Calculated properties

When W on Hf's site next to Y on Hf's site in HfZrO4 (Pc) (polar orthorhombic phase, Hf and Zr in alternate (001) planes, charge 0, spin 1/2, about C1 symmetry, nucleus: O with 1 W at 2.00 Å, 2 Zr at 2.15 to 2.27 Å and 1 Hf at 2.36 Å, 2.0 Å from the atom with the most spin) is calculated with DD-PBE0 on HSE06 geometries, the isotropic hyperfine interaction with the oxygen-17 nucleus is 1.72 MHz, the anisotropic part b of the ¹⁷O hyperfine interaction (A∥ = a_iso + 2b) is -4.21 MHz, the ¹⁷O nuclear quadrupole coupling e²Qq/h is -2.68 MHz and the spin density integrated over the atom's Voronoi cell is 0.028 electrons.
We ran ωB97M-V/SMD//B3LYP-D4 on the second transition state in the aqueous cleavage of the B-O bond of B(OH)2-OSi(OH)3 (a cluster model of borosilicate glass) by acid hydrolysis with H3O⁺ (2 further explicit waters, etchant at 1 mol/L, associative path; at this point: H transfer) (remark: a structure keeps a stray imaginary mode) and found that its WBI(B–O_leaving) is 0.66, its IAO partial charge of the central B is 0.92 e and its IAO partial charge of the leaving oxygen atom is -0.82 e.
When the elementary step SiH3Cl* → SiH2Cl* + H* on NbSi2(10-12) (Si termination) with CH3 pre-adsorbed at 7.8 per nm² (surface cell area 1.53 nm²) is calculated with harmonic transition-state theory on optB88-vdW//rev-vdW-DF2 (remark: the same calculation in rev-vdW-DF2 missed its lab check on clean surfaces' barriers; the surface itself rearranges; the layer rearranges into a higher form than its reference, and a lower one may exist; may include a further rebuilding of the surface; any barrier to entering the layer is left out), the base-10 logarithm of the reaction probability per incident gas molecule at 300 °C, if not blocked by the layer is -3.2.
We ran r²SCAN+rVV10 on a Cl atom (bonded to Si, and to Hf of the surface; accepting an H bond from O) of intact adsorbed SiMe3Cl on hydroxylated monoclinic HfO2(-111) slab carrying 2.3 terminal OH groups, 2.3 bridging OH groups and 2.3 H2O molecules per square nanometer of surface (surface coverage 0.76 nm⁻²) and found that its bond length d(Cl-Si) is 2.12 Å, its chlorine–hafnium bond distance to the surface is 3.06 Å, its acceptor···H separation in the H bond accepted from O–H is 2.56 Å and its vertical offset Δz from the highest non-H atom of the pre-adsorption surface is 1.0 Å.
When decohesion between adjacent (310) planes in Si (elemental silicon) (No. 227) (stepped cleavage, 10.18 × 10.18 Å surface cell, γ = 115°) is calculated with DFT (r2SCAN) (remark: not checked against measurements), the Griffith work of fracture after relaxation (both fracture surfaces together, lowest-energy structure identified by r2SCAN) is 3.30 J m-2.
When a Zn atom (bonded to 4 O; 2.54 Å from the defect) at interstitial H (charge +1; as a hydroxyl; nearest metals Ga at 2.5 Å, Zn at 2.5 Å, Zn at 2.8 Å, Ga at 3.0 Å and Zn at 3.3 Å) in amorphous Ga-Zn mixed oxide with a molar Ga-to-Zn ratio of 1:2 is calculated with DFT (r2SCAN) (remark: such values missed their lab check; a learned potential made the glass; includes a lasting rearrangement of the glass), the ⁶⁷Zn NQCC (C_Q) is -16.3 MHz and the electric field gradient asymmetry parameter is 0.89.
We ran rev-vdW-DF2 on the reaction Ru(CO)4* → Ru(CO)3* + CO* on Ru/Si-terminated CsCl-type RuSi(110) precovered with 6.2 CH3 per nm² (surface cell area 0.97 nm²) (remark: this method missed its lab check on clean surfaces' barriers; the surface itself rearranges; the layer rearranges into a higher form than its reference, and a lower one may exist; no saddle, as the path falls straight to the products; the top lies below the separated reactants or products) and found that its apparent activation energy along the proposed path, relative to the reactant in the gas phase is -2.58 eV.
We ran PBE0-D3(BJ)/SMD//B3LYP-D4 on the aqueous cleavage of the Si-Ge bond of Si(GeH3)(OH)2-GeH3 (a cluster model of SiGe) by OH⁻ (4 further explicit waters, etchant at 1 mol/L, associative path) (remark: this method missed its lab check; the change with temperature is unreliable; ωB97M-V's barriers for Ge and SiGe are far above those from measured etch rates) and found that its per-bond log10 TST rate (rate in s⁻¹) for 1 M etchant at T = 80 °C is 3.5.
When Co on C's site in C (Fd-3m) (charge -1, spin 1, about C3v symmetry, nucleus: Co with 4 C at 1.76 Å, part of the defect and with the most spin) is calculated with r²SCAN on HSE06 geometries (remark: not checked against measurements), the CQ(⁵⁹Co) is 193 MHz.
We ran hybrid DFT (HSE06) on Fe on Ga's site next to In on Ga's site in wurtzite GaN (P63mc) (charge 0, spin 5/2, about Cs symmetry, nucleus: In with 4 N at 2.10 to 2.11 Å, part of the defect, 3.21 Å from the atom with the most spin) (remark: the isotropic part lacks core polarization) and found that its A_iso(¹¹⁵In) is 6.72 MHz and its axial component of the ¹¹⁵In hyperfine tensor, (A∥ − a_iso)/2 is 1.53 MHz.
When the reaction Sn-O-H* + InMe3 → Sn-O-InMe2* + CH4 (next cycle's ligand exchange; following O-H* + SnCl4 → O-SnCl3* + HCl and then O-SnCl3* + H2O → O-SnCl2(OH)* + HCl and then O-SnCl2(OH)* + H2O → O-SnCl(OH)2* + HCl and then O-SnCl(OH)2* + H2O → O-Sn(OH)3* + HCl; the grafted Sn is bonded to one O and one OH of the surface) on α-cristobalite SiO2(101) at a hydroxyl coverage of 4.9 nm⁻² (one OH per silanol Si) (1.63 nm² supercell) is calculated with HSE06-D3(BJ)//r²SCAN+rVV10 (remark: the starting surface has a lower form), the theoretical E_gap (thin slab, incl. surface states, before reaction) is 6.18 eV, the position of the slab's highest filled level on the vacuum scale prior to the reaction step is -8.82 eV and the E_LUMO − E_vac of the slab before reaction is -2.64 eV.
When O2(ad) → 2 O(ad) on the hfac-precovered Rh(111) surface, 1.3 hfac per nm² (1.57 nm² cell, hfac: hexafluoroacetylacetonate) is calculated with rev-vdW-DF2 (remark: not checked against measurements), the reaction energy for separately adsorbed reactants and products is -2.62 eV.
When an ordered monolayer of the thiol C6HF5S (R-SH → RS* + ½ H2, R = pentafluorophenyl) on bare Ni(111) substrate (coverage 3.21 molecules nm⁻², 2 per surface cell) is calculated with r²SCAN+rVV10 on rev-vdW-DF2 geometries (remark: this kind of calculation missed its lab check; such changes were mostly too negative), the work-function modification Δϕ due to the coating is -0.06 eV.
We ran r²SCAN+rVV10 on the etch step (*Ge)Si(OH)3 + H2O(g) → *GeH + Si(OH)4(g) (H2O breaking the last Si-Ge back bond) on (111) surface of germanium with every outermost atom terminated by a single hydrogen atom (1.25 nm² surface cell) and found that its r(Ge–H) (newly formed bond, product) is 1.54 Å.
We ran DFT (r2SCAN) on Al_Ga defect near the interface between amorphous Al2O3 and the amorphous InGaZnO4 beneath it (2.6 Å into the a-InGaZnO4 from interface 2) (remark: one site in one model; shallow levels aren't counted) and found that its charge state stable throughout the band gap of amorphous InGaZnO4 is 0.00 e.
When F out-diffusion at the Cu(111) surface (subsurface (up to 2.15 Å deep) → surface, most stable site of each, for the weakest-bound F at 5.9 atoms/nm² (3/cell), others still adsorbed) is calculated with rev-vdW-DF2 (remark: not checked against measurements; a host atom moved far off its site; metastable, as a structure with another adatom moved lies lower; a lower route may have been missed; the saddle leads to a state with another adatom moved), the ZPE-uncorrected overall barrier is 0.07 eV.
We ran HSE06 on r²SCAN geometries on an O atom (bonded to 4 Zn; 2.58 Å from the defect) at an O vacancy holding one H (charge -1; as H on metal; the missing O was bonded to 1 In and 3 Zn; nearest metals Zn at 1.7 Å, In at 1.8 Å, Zn at 2.2 Å, Zn at 2.5 Å and Zn at 3.5 Å) in amorphous In-Ga-Zn-O (In:Ga:Zn = 1:1:2) (remark: such values missed their lab check; a learned potential made the glass; it may ionize in a larger cell; metals trap two of the electrons, and in HSE06 such forms are almost never as stable as charge +1) and found that its ¹⁷O C_Q is 2.32 MHz.
When *WF6 + *H → *WF5 + *HF on W(110) is calculated with harmonic transition-state theory on rev-vdW-DF2 (remark: this method missed its lab check on barriers; an adsorbed state has a lower form, perhaps behind a barrier; only an estimate, as no saddle converged; further bonds break past the saddle), the log10 of the forward reaction rate per site in s⁻¹ at unit coverages and 200 °C is 4.4, the log10 of the forward reaction rate per site in s⁻¹ at unit coverages and 300 °C is 5.9 and the log10 of the forward reaction rate per site in s⁻¹ at unit coverages and 400 °C is 6.9.
We ran r²SCAN+rVV10 on the band of the antisymmetric C-H stretch of CH2 bonded to N and Ru (one mode per cell) at the reacting site after the step NMe2* → MeN=CH2* + H* (earlier: NMe2 is adsorbed alone) on bare Ru(0001) (1.0 nm² cell) (remark: such values missed their lab check in r2SCAN+rVV10; the product may have lower forms) and found that its harmonic frequency ω is 2997 cm^-1, its anharmonic wavenumber ν̃_anh (Morse approximation) is 2856 cm^-1 and its harmonic wavenumber after deuteration (H → D) is 2224 cm^-1.
We ran DFT (r2SCAN) on layered hexagonal (held flat) AlN with P on 2.08% of the anion sites (stress-free, Al48PN47 cell) (remark: not checked against measurements) and found that its ΔE relative to wurtzite is 253.2 meV per formula unit.
We ran binary-encounter-Bethe (BEB) theory on G0W0 levels//ωB97X-D3(BJ) on gaseous Ir(C2H4) (name: (ethylene)iridium) (remark: not checked against measurements) and found that its maximum of the total ionization cross section σ_ion(E) for electron collisions is 14.8 Å² and its electron energy at which the ionization cross section peaks is 65 eV.
We ran HSE06-D3(BJ)//r²SCAN+rVV10 on the reaction PH3(g) → PH2* + H* (dissociative adsorption; PH2 goes to the Al rest atom and H to the Al adatom) at an adatom and the nearest rest atom (bare Al and bare Al) on otherwise bare AlN(0001) with a 2x2 array of Al adatoms (1.00 nm² supercell) (remark: its k-points omit Γ, so the gap may be too wide) and found that its theoretical E_gap (thin slab, incl. surface states, before reaction) is 1.88 eV, its position of the slab's highest filled level on the vacuum scale prior to the reaction step is -4.66 eV, its E_LUMO − E_vac of the slab before reaction is -2.78 eV and its theoretical band gap of the thin slab at the transition state (surface states included) is 1.67 eV.
We ran G0W0@ωB97X-D3(BJ)//ωB97X-D3(BJ) on gaseous Mo(C6H6)2 (name: bis(benzene)molybdenum) (remark: not checked against measurements) and found that its negative of the energy of occupied level 1 relative to vacuum, counted from the highest, degenerate levels grouped is 5.2 eV, its negative of the energy of occupied level 2 relative to vacuum, counted from the highest, degenerate levels grouped is 6.3 eV, its negative of the energy of occupied level 3 relative to vacuum, counted from the highest, degenerate levels grouped is 9.6 eV, its negative of the energy of occupied level 4 relative to vacuum, counted from the highest, degenerate levels grouped is 10.1 eV, its negative of the energy of occupied level 5 relative to vacuum, counted from the highest, degenerate levels grouped is 11.8 eV and its negative of the energy of occupied level 6 relative to vacuum, counted from the highest, degenerate levels grouped is 12.1 eV.
We ran rev-vdW-DF2//r²SCAN+rVV10 on the etch step *ZnF + *O + HF(g) + HF(g) → *ZnF-F + *O-H + HF(g), where F is shared with Zn and Zn (HF splitting its H-F bond over ZnF and O, with a second HF as the proton's relay) on fluorinated wurtzite ZnO(10-10) with 11.9 F per nm² (site Zn initially bonded to O (1.88 Å), O (1.93 Å), O (1.99 Å) and F (2.05 Å), 1.34 nm² cell) (remark: not checked against measurements; the surface is metastable, as it has a lower form) and found that its pre-reaction coadsorption energy of the two molecules (negative values indicate binding) is -1.01 eV, its ΔE_rxn with reactants and products at infinite separation is -0.74 eV, its final-state energy relative to the separated reactants (products still adsorbed) is -1.36 eV and its E_des of the gaseous product is 0.62 eV.